Within LAK on r2SCAN geometries, an O atom (bonded to 2 In and 1 Ga at 1.83 to 2.18 Å) in amorphous In-Ga-Zn-O (In:Ga:Zn = 3:2:1) (non-defective cell, melt-quench realization 3) (remark: such values missed their lab check; a learned potential made the glass) is found to have a ¹⁷O QCC (C_Q) of 4.06 MHz.
Within LAK on r2SCAN geometries, an O atom (neighbours Ga at 1.87 Å (which has 5 O), In at 2.04 Å (4 O), In at 2.07 Å (6 O); 2.73 Å from the defect) at interstitial H (charge -1; as H on metal; nearest metals Ga at 1.6 Å, In at 2.0 Å, In at 3.3 Å, Ga at 3.4 Å and Ga at 3.5 Å) in amorphous In-Ga oxide (In:Ga = 1:5) (remark: such values missed their lab check; a learned potential made the glass; usually not the lowest form at this charge) is found to have a ¹⁷O QCC (C_Q) of 5.68 MHz and an electric field gradient asymmetry parameter of 0.28.
Within r2SCAN, an O atom (bonded to 3 Ga; 2.95 Å from the defect) at interstitial H (charge +1; as a hydroxyl; nearest metals Ga at 2.4 Å, Ga at 2.5 Å, Ga at 2.9 Å, Ga at 3.0 Å and Ga at 3.0 Å) in amorphous GaZnO_x (Ga/Zn = 5/1) (remark: such values missed their lab check; a learned potential made the glass) is found to have a ¹⁷O QCC (C_Q) of 5.49 MHz and an electric field gradient asymmetry parameter of 0.18.
An O atom (bonded to 1 In and 2 Ga; 2.62 Å from the defect) at an O vacancy (charge 0; the missing O was bonded to 3 Ga; nearest metals Ga at 1.5 Å, Ga at 1.5 Å, Ga at 2.4 Å, Ga at 3.0 Å and Ga at 3.0 Å) in amorphous InGaO_x (In/Ga = 1/2) was studied in LAK on r2SCAN geometries (remark: such values missed their lab check; a learned potential made the glass), where its ¹⁷O QCC (C_Q) equals 4.29 MHz.
Within LAK on r2SCAN geometries, an O atom (bonded to 2 In; 3.64 Å from the defect) at an O vacancy with one H 2.5 Å away (charge -1; as H on metal; the missing O was bonded to 3 In; the metals nearest to the vacant site are In at 1.6 Å, In at 1.9 Å, In at 2.2 Å, Ga at 3.2 Å and In at 3.5 Å) in amorphous InGaO_x (In/Ga = 1/1) (remark: such values missed their lab check; a learned potential made the glass; metals trap two of the electrons, and in HSE06 such forms are almost never as stable as charge +1) is found to have a ¹⁷O QCC (C_Q) of 5.05 MHz.
Within r2SCAN with semicore states, an O atom (bonded to 2 In and 1 Zn at 2.02 to 2.12 Å) in amorphous In-Ga-Zn-O (In:Ga:Zn = 10:1:1) (non-defective cell, melt-quench realization 6) (remark: such values missed their lab check; a learned potential made the glass) is found to have a ¹⁷O QCC (C_Q) of 2.77 MHz.
Within HSE06 on r2SCAN geometries, an O atom (bonded to 4 Zn; 3.82 Å from the defect) at interstitial H (charge -1; as a hydroxyl; nearest metals Zn at 2.3 Å, Zn at 2.3 Å, Zn at 2.4 Å, Zn at 2.6 Å and Zn at 2.9 Å) in amorphous GaZnO_x (Ga/Zn = 1/5) (remark: such values missed their lab check; a learned potential made the glass; it may ionize in a larger cell; metals trap two of the electrons, and in HSE06 such forms are almost never as stable as charge +1; includes a lasting rearrangement of the glass; the sign means little, as η is near 1) is found to have a ¹⁷O QCC (C_Q) of -1.71 MHz.
An O atom (bonded to 1 Ga and 3 Zn; 2.95 Å from the defect) at an O vacancy holding one H (charge -1; as H on metal; the missing O was bonded to 2 Ga and 1 Zn; nearest metals Ga at 1.5 Å, Ga at 1.6 Å, Zn at 2.0 Å, Ga at 3.5 Å and Zn at 3.5 Å) in amorphous In-Ga-Zn oxide (In:Ga:Zn = 1:3:2) was studied in HSE06 on r2SCAN geometries (remark: such values missed their lab check; a learned potential made the glass; metals trap two of the electrons, and in HSE06 such forms are almost never as stable as charge +1; the sign means little, as η is near 1), where its ¹⁷O QCC (C_Q) equals 3.51 MHz.
An O atom (bonded to 1 Ga and 3 Zn; 3.96 Å from the defect) at interstitial H (charge -1; as H on metal; nearest metals Zn at 1.6 Å, Zn at 1.8 Å, Zn at 2.6 Å, Ga at 2.9 Å and Ga at 3.4 Å) in amorphous In-Ga-Zn-O (In:Ga:Zn = 1:3:6) was studied in LAK on r2SCAN geometries (remark: such values missed their lab check; a learned potential made the glass; usually not the lowest form at this charge; includes a lasting rearrangement of the glass), where its ¹⁷O QCC (C_Q) equals -2.66 MHz.
An O atom (bonded to 1 Ga and 2 Zn; 3.12 Å from the defect) at an O vacancy (charge +2; the missing O was bonded to 4 Zn; nearest metals Zn at 2.3 Å, Zn at 2.4 Å, Zn at 2.4 Å, Zn at 3.3 Å and Zn at 3.4 Å) in InGaZnO$_4$ in the amorphous phase was studied in HSE06 on r2SCAN geometries (remark: such values missed their lab check; a learned potential made the glass), where its ¹⁷O QCC (C_Q) equals 4.87 MHz.
Within LAK on r2SCAN geometries, an O atom (bonded to 1 In, 2 Ga and 1 Zn; 3.64 Å from the defect) at an O vacancy holding one H (charge +1; as H on metal; the missing O was bonded to 1 In and 2 Zn; nearest metals Zn at 1.9 Å, In at 1.9 Å, Zn at 1.9 Å, Ga at 3.5 Å and Ga at 3.7 Å) in amorphous In-Ga-Zn oxide (In:Ga:Zn = 1:2:1) (remark: such values missed their lab check; a learned potential made the glass; includes a lasting rearrangement of the glass; the sign means little, as η is near 1) is found to have a ¹⁷O QCC (C_Q) of -2.53 MHz.
Within HSE06 on r2SCAN geometries, an O atom (bonded to 3 In and 1 Zn; 3.94 Å from the defect) at interstitial H (charge +1; as a hydroxyl; nearest metals Zn at 2.5 Å, In at 2.6 Å, Zn at 2.7 Å, Ga at 2.9 Å and Zn at 2.9 Å) in amorphous In-Ga-Zn oxide (In:Ga:Zn = 2:1:1) (remark: such values missed their lab check; a learned potential made the glass; includes a lasting rearrangement of the glass; the sign means little, as η is near 1) is found to have a ¹⁷O QCC (C_Q) of -1.26 MHz.
An O atom (bonded to 1 In and 2 Ga at 1.87 to 2.14 Å) in amorphous In-Ga-Zn oxide (In:Ga:Zn = 2:3:1) (defect-free, quenched sample 5) was studied in LAK on r2SCAN geometries (remark: such values missed their lab check; a learned potential made the glass), where its ¹⁷O QCC (C_Q) equals 4.56 MHz.
An O atom (of a hydroxyl; neighbours Zn at 1.94 Å (which has 5 O), Zn at 1.97 Å (5 O); H at 0.966 Å; 0.97 Å from the defect) at interstitial H (charge -1; as a hydroxyl; nearest metals Zn at 2.3 Å, Zn at 2.4 Å, Ga at 2.7 Å, Zn at 2.9 Å and Ga at 3.0 Å) in amorphous In-Ga-Zn-O (In:Ga:Zn = 2:1:3) was studied in LAK on r2SCAN geometries (remark: such values missed their lab check; a learned potential made the glass; it may ionize in a larger cell; metals trap two of the electrons, and in HSE06 such forms are almost never as stable as charge +1), where its ¹⁷O QCC (C_Q) equals -7.89 MHz and its electric field gradient asymmetry parameter equals 0.54.
An O atom (bonded to 2 In and 2 Ga; 2.54 Å from the defect) at an O vacancy holding one H (charge -1; as H on metal; the missing O was bonded to 2 In and 2 Ga; nearest metals In at 1.6 Å, In at 2.0 Å, Ga at 2.2 Å, Ga at 3.0 Å and Ga at 3.3 Å) in amorphous InGaO_x (In/Ga = 2/1) was studied in LAK on r2SCAN geometries (remark: such values missed their lab check; a learned potential made the glass; it may ionize in a larger cell; metals trap two of the electrons, and in HSE06 such forms are almost never as stable as charge +1; includes a lasting rearrangement of the glass), where its ¹⁷O QCC (C_Q) equals 1.19 MHz.
An O atom (bonded to 1 In and 2 Zn; 3.41 Å from the defect) at an O vacancy holding one H (charge +1; as H on metal; the missing O was bonded to 2 In and 2 Zn; nearest metals Zn at 2.0 Å, In at 2.1 Å, In at 2.1 Å, Ga at 3.7 Å and Ga at 3.7 Å) in amorphous In-Ga-Zn-O (In:Ga:Zn = 5:1:6) was studied in r2SCAN (remark: such values missed their lab check; a learned potential made the glass; includes a lasting rearrangement of the glass), where its ¹⁷O QCC (C_Q) equals 3.06 MHz and its electric field gradient asymmetry parameter equals 0.78.
An O atom (bonded to 1 Ga and 2 Zn at 1.85 to 1.92 Å) in amorphous In-Ga-Zn oxide (In:Ga:Zn = 1:1:4) (defect-free, quenched sample 5) was studied in r2SCAN with semicore states (remark: such values missed their lab check; a learned potential made the glass), where its ¹⁷O QCC (C_Q) equals 5.94 MHz.
An O atom (bonded to 2 Ga and 2 Zn; 3.79 Å from the defect) at an O vacancy (charge 0; the missing O was bonded to 4 Zn; nearest metals Zn at 1.7 Å, Zn at 1.8 Å, Zn at 2.0 Å, Zn at 3.1 Å and Zn at 3.3 Å) in amorphous Ga-Zn oxide (Ga:Zn = 1:2) was studied in r2SCAN (remark: such values missed their lab check; a learned potential made the glass), where its ¹⁷O QCC (C_Q) equals -3.30 MHz and its electric field gradient asymmetry parameter equals 0.34.
An O atom (bonded to 3 In and 1 Zn; 3.46 Å from the defect) at an O vacancy with one H 3.3 Å away (charge -1; as H on metal; the missing O was bonded to 3 In and 1 Zn; the metals nearest to the vacant site are In at 1.8 Å, In at 1.9 Å, In at 2.0 Å, In at 3.4 Å and In at 3.5 Å) in amorphous InZnO_x (In/Zn = 2/1) was studied in HSE06 on r2SCAN geometries (remark: such values missed their lab check; a learned potential made the glass; metals trap two of the electrons, and in HSE06 such forms are almost never as stable as charge +1), where its ¹⁷O QCC (C_Q) equals 2.41 MHz.
An O atom (bonded to 2 In and 2 Zn; 3.67 Å from the defect) at interstitial H (charge +1; as a hydroxyl; nearest metals Zn at 2.4 Å, Zn at 2.4 Å, Zn at 2.5 Å, In at 2.7 Å and Zn at 2.8 Å) in amorphous In-Ga-Zn oxide (In:Ga:Zn = 1:1:2) was studied in r2SCAN (remark: such values missed their lab check; a learned potential made the glass; includes a lasting rearrangement of the glass), where its ¹⁷O QCC (C_Q) equals -3.12 MHz and its electric field gradient asymmetry parameter equals 0.38.
Within HSE06 on r2SCAN geometries, an O atom (bonded to 1 In and 3 Zn; 3.65 Å from the defect) at an O vacancy holding one H (charge -1; as H on metal; the missing O was bonded to 1 In and 3 Zn; nearest metals Zn at 1.6 Å, Zn at 1.9 Å, In at 2.1 Å, Zn at 2.5 Å and Zn at 3.1 Å) in amorphous InZnO_x (In/Zn = 1/5) (remark: such values missed their lab check; a learned potential made the glass; it may ionize in a larger cell; metals trap two of the electrons, and in HSE06 such forms are almost never as stable as charge +1) is found to have a ¹⁷O QCC (C_Q) of -2.66 MHz.
Within HSE06 on r2SCAN geometries, an O atom (bonded to 4 In; to 3 In without the defect; 2.90 Å from the defect) at interstitial H (charge -1; as a hydroxyl; nearest metals In at 2.6 Å, In at 2.7 Å, In at 2.7 Å, In at 2.7 Å and In at 2.9 Å) in amorphous In2O3 (remark: such values missed their lab check; a learned potential made the glass; it may ionize in a larger cell; metals trap two of the electrons, and in HSE06 such forms are almost never as stable as charge +1) is found to have a ¹⁷O QCC (C_Q) of 2.89 MHz.
An O atom (bonded to 3 Ga; 3.35 Å from the defect) at an O vacancy holding one H (charge +1; as H on metal; the missing O was bonded to 1 In and 2 Ga; nearest metals Ga at 2.1 Å, In at 2.5 Å, Ga at 2.6 Å, Ga at 3.2 Å and Ga at 3.4 Å) in amorphous In-Ga-Zn-O (In:Ga:Zn = 1:4:1) was studied in LAK on r2SCAN geometries (remark: such values missed their lab check; a learned potential made the glass), where its ¹⁷O QCC (C_Q) equals 4.11 MHz.
Within LAK on r2SCAN geometries, an O atom (bonded to 1 In, 1 Ga and 1 Zn; 2.99 Å from the defect) at interstitial H (charge -1; as a hydroxyl; nearest metals Zn at 2.6 Å, In at 2.6 Å, Ga at 2.6 Å, Zn at 2.6 Å and Ga at 2.7 Å) in amorphous In-Ga-Zn-O (In:Ga:Zn = 5:1:3) (remark: such values missed their lab check; a learned potential made the glass; it may ionize in a larger cell; metals trap two of the electrons, and in HSE06 such forms are almost never as stable as charge +1; includes a lasting rearrangement of the glass) is found to have a ¹⁷O QCC (C_Q) of 4.67 MHz.